Within G0W0@r2SCAN + r2SCAN relaxation energies, Ir on Sn's site in Zn2SnO4 in P4122 (remark: spin-orbit coupling matters here, and is left out; less sure for a partly filled d or f shell; the host's gap may be too narrow; not converged with the cell's size; not checked against measurements) is found to have a (0/1−) level relative to the valence band maximum of 3.36 eV.
Ca replacing Ti in rhombohedral barium metatitanate was studied in r2SCAN with HSE06 band edges (remark: the host's gap is unsure; the carriers probably lie mostly on the host's atoms), where its (0/2−) level relative to the valence band maximum equals 0.71 eV and its (0/2−) level's depth below the conduction band minimum equals 3.25 eV.
Mo in an interstitial position in orthorhombic diantimony triselenide was studied in G0W0@r2SCAN + r2SCAN+rVV10 relaxation energies (remark: a lower state may be missing; less sure for a partly filled d or f shell; a charge may not be stable; not converged with the cell's size; not checked against measurements), where its (3−/4−) level relative to the valence band maximum equals 1.21 eV.
Sc replacing Hf next to S replacing O in monoclinic hafnium(IV) oxide in P2_1/c (most stable geometry for each charge state) was studied in hybrid DFT (HSE06) (remark: its two charges lie on unlike sites or axes; not checked against measurements), where its (3+/1+) level relative to the valence band maximum equals 1.72 eV, its pressure coefficient of ε(+3/+1) − EV equals -2 meV/GPa and its d(EC − ET)/dp, +3/+1 level equals 3 meV/GPa.
Within DFT (r2SCAN), Ni replacing B in boron nitride in F-43m (M_tot = 2 μ_B at q = -1, M_tot = 1 μ_B at q = -2) (remark: this method missed its lab check) is found to have a (1−/2−) level relative to the valence band maximum of 4.44 eV and a (1−/2−) level's depth below the conduction band minimum of 0.56 eV.
P on In's site next to Sn on In's site in zinc-blende InP in F-43m (in its lowest form at each charge) was studied in hybrid DFT (HSE06) (remark: the pair may not be bound), where its (2+/1+) level relative to the valence band maximum equals 0.66 eV, its pressure coefficient of ε(+2/+1) − EV equals -16 meV/GPa and its d(EC − ET)/dp, +2/+1 level equals 105 meV/GPa.
Within DFT (r2SCAN), P replacing N in wurtzite aluminium nitride in P6_3mc (M_tot = 0 μ_B at q = +4, M_tot = 1 μ_B at q = +3) (remark: it has rearranged away from the named sites; the same atoms are lower as another defect; an unsure charge correction; one charge would lose its carrier to a band; this method missed its lab check) is found to have a (4+/3+) level relative to the valence band maximum of -0.74 eV and a (4+/3+) level's depth below the conduction band minimum of 5.65 eV.
Within r2SCAN with HSE06 band edges, Ca replacing Zr in zirconium(IV) oxide in P4_2/nmc (remark: the host's gap may be too narrow; the carriers probably lie mostly on the host's atoms) is found to have a (0/2−) level relative to the valence band maximum of 1.50 eV.
Mn replacing Zr in orthorhombic lead(II) zirconate was studied in r2SCAN with HSE06 band edges (remark: less sure for a partly filled d or f shell; the host's gap is unsure; this method missed its lab check), where its (0/1−) level relative to the valence band maximum equals 1.82 eV, its (0/1−) level's depth below the conduction band minimum equals 2.04 eV, its (1−/2−) level relative to the valence band maximum equals 2.33 eV and its (1−/2−) level's depth below the conduction band minimum equals 1.53 eV.
Within hybrid DFT (HSE06), N on O's site in alpha-Al2O3 in R-3c (net spin 1 μB at charge 0 and 0 μB at charge -1) is found to have a (0/1−) level relative to the valence band maximum of 2.93 eV and a (0/1−) level's depth below the conduction band minimum of 5.18 eV.
Co replacing Hf in hafnium(IV) silicate in I4_1/amd (M_tot = 6 μ_B at q = +1, M_tot = 5 μ_B at q = 0) was studied in hybrid DFT (HSE06) (remark: the same atoms are lower as another defect; the spin is unsure), where its (1+/0) level relative to the valence band maximum equals 0.33 eV and its (1+/0) level's depth below the conduction band minimum equals 6.91 eV.
Within DFT (r2SCAN), Se on a lattice site next to Sb on a lattice site in elemental silicon-I (most stable geometry for each charge state) (remark: the pair may not be bound; one charge would lose its carrier to a band) is found to have a (2+/1+) level relative to the valence band maximum of -0.15 eV, a pressure coefficient of ε(+2/+1) − EV of -14 meV/GPa and a d(EC − ET)/dp, +2/+1 level of -4 meV/GPa.